At the PBEsol level, the (010) surface of RbGeF2Cl in P21/m (12.0 Å film) shows a valence band maximum below the vacuum level of 5.66 eV.